DFT results

Formula & Space group & Case & Method & Remark & Result \\
\hline
Zr$_{3}$N$_{4}$ & C2/m & - & SevenNet-l3i5 (machine-learned potential) & - & heat of formation -1.53 eV per atom \\
LaSe$_{2}$ & Immm & (010) in-plane biaxial strain of +2.25% & optB88-vdW & - & volume per atom 30.6 Å³ per atom \\
Rb$_{2}$CdZnSb$_{2}$ & P$\bar{6}$m2 & - & HSE06 & - & electron effective mass m* 0.06 m₀ \\
Zn$_{2}$SeTe & Pmn2$_{1}$ & - & r2SCAN & - & heat of formation -0.69 eV per atom \\
As$_{5}$P$_{3}$ & P3m1 & - & HSE06+D3(BJ) & - & theoretical band gap E$_{g}$ 0.00 eV \\
Ca$_{3}$CoC$_{4}$ & C2/m & - & HSEsol & - & theoretical band gap E$_{g}$ 0.00 eV \\
TiW$_{3}$ & Immm & in the TiCr$_{3}$ lattice & r2SCAN & - & electronic DOS in a window of about ±0.2 eV centered on the Fermi energy 0.470 states/eV per atom; mean magnitude of the group velocity on the Fermi surface 7.221 10⁵ m/s \\
Cs$_{2}$AgAuTe$_{2}$ & P$\bar{6}$m2 & uniaxial strain ∥ [0001]: -0.5% & r²SCAN50 & - & theoretical minimum direct band gap 2.659 eV; strain-induced change in total energy 0.096 meV atom⁻¹; axial stress under uniaxial loading (tensile positive) -0.166 GPa \\
Mn2CuMoO6 & R3 & - & optB88-vdW & doubtful: it includes the strain energy of another functional's geometry & heat of formation -1.74 eV per atom \\
Sc$_{4}$AsP$_{2}$Te & Cmmm & - & PBEsol & - & wavenumber of the lowest-lying optical phonon at the Brillouin zone centre (negative if imaginary) 105.8 1/cm \\
3R-MoSe$_{2}$ & - & uniaxial strain ∥ [1$\bar{1}$00]: +0.5% & PBEsol+DMFT & - & maximum dynamically screened moment of a d shell in the paramagnetic state 0.000 μB; largest instantaneous d-shell magnetic moment 1.750 μB \\
AgGa4AlSe8 & P-42m & - & r2SCAN & - & theoretical minimum direct band gap 1.183 eV \\
MgCdSnS$_{3}$ & P3m1 & - & PET-OMat-S (machine-learned potential) & - & heat of formation -0.75 eV per atom \\
Ge$_{2}$Si$_{7}$C & R3m & - & PBEsol & - & electronic DOS in a window of about ±0.2 eV centered on the Fermi energy 0.096 states/eV per atom \\
Zr2AgAl & P4/mmm & - & PET-OMAD-S (machine-learned potential) & - & C$_{44}$ 69.66 GPa; polycrystalline Poisson's ratio ν (Hill average) 0.305; polycrystalline longitudinal sound velocity 4.810 km/s; polycrystalline transverse sound velocity 2.547 km/s; Debye temperature from elastic constants 318.5 K \\
Y$_{2}$SeO$_{5}$ & Aem2 & in the Bi$_{2}$SeO$_{5}$ lattice & HSE06+D3(BJ) & - & theoretical band gap E$_{g}$ 5.51 eV \\
Ta$_{2}$Mo$_{2}$CN & Pm & - & r2SCAN & - & electron-phonon resistivity at 300 K 22.9 μΩ cm \\
Nb$_{2}$Mo$_{3}$ & I4/mmm & - & N12 & without LO-TO splitting & highest-frequency Γ mode without LO–TO splitting 263 1/cm \\
PbO & I4/m & +1.2% shear, axes [100] and [001] & rVV10 & - & wavenumber of the lowest-lying optical phonon at the Brillouin zone centre (negative if imaginary) 26.67 1/cm \\
SrThBr$_{6}$ & R$\bar{3}$ & - & r2SCAN & without LO-TO splitting & highest-frequency Γ mode without LO–TO splitting 187 1/cm \\
Mg4SnGeO8 & F-43m & - & r2SCAN & - & theoretical band gap E$_{g}$ 3.38 eV \\
Mg$_{2}$Zn$_{3}$CdO$_{6}$ & P1 & - & WC & - & theoretical band gap E$_{g}$ 1.20 eV \\
Cs$_{2}$ZnCl$_{2}$F$_{3}$ & Cmmm & - & r2SCAN & - & average Cl nearest-neighbor distance 2.531 angstrom \\
Ba$_{2}$SeH$_{2}$ & I4/mmm & - & BEEF-vdW & - & B$_{0}$ 32 GPa \\
MnNiO2 & Cmmm & at 12 GPa & PBEsol & - & volume per atom 8.8 Å³ per atom \\
Pt$_{5}$AlSn & P4/mmm & - & LDA & - & heat of formation -0.54 eV per atom \\
TlPF$_{6}$ & R$\bar{3}$m & (0001) in-plane biaxial strain of +1.6% & PBEsol & - & average high-frequency dielectric constant 2.233; isotropically averaged refractive index n(λ → ∞) 1.494; optical birefringence (extraordinary minus ordinary) 0.049; wavenumber of the lowest-lying optical phonon at the Brillouin zone centre (negative if imaginary) 25.25 1/cm \\
Cs$_{2}$K$_{2}$ZnP$_{2}$ & R$\bar{3}$m & - & SevenNet-0 (machine-learned potential) & - & Voigt–Reuss–Hill shear modulus 4.99 GPa; modulus of elasticity (Hill average) 13.22 GPa; C$_{11}$ 17.68 GPa; C$_{12}$ 9.69 GPa; C$_{13}$ 6.78 GPa; C$_{33}$ 34.58 GPa \\
Al$_{3}$AsSb$_{2}$ & I$\bar{4}$m2 & (001) in-plane biaxial strain of -3.6% & PET-OMAD-S+D3(BJ) (machine-learned potential) & - & strain-induced change in total energy 18.15 meV atom⁻¹; avg. in-plane stress (+ = tension) -3.177 GPa \\
Zr$_{3}$Te$_{2}$ & I4/mmm & - & rev-vdW-DF2 & doubtful: it includes the strain energy of another functional's geometry & heat of formation -0.71 eV per atom \\
In4SbAsBi2 & I-4 & - & r2SCAN & - & heat of formation -0.19 eV per atom \\
Cu$_{2}$ZnSnSe$_{3}$Te & Cm & (001) in-plane biaxial strain of +1.2% & r2SCAN & - & wavenumber of the lowest-lying optical phonon at the Brillouin zone centre (negative if imaginary) 57.00 1/cm \\